{"formula": "TaRh₂Pt₆", "sg": "P4₂/mnm", "xc": "r2SCAN meta-GGA", "mean Bader basin volume (Ta) [Å³]": 11.2, "mean Bader basin volume (Rh) [Å³]": 13.9, "mean Bader basin volume (Pt) [Å³]": 16.1}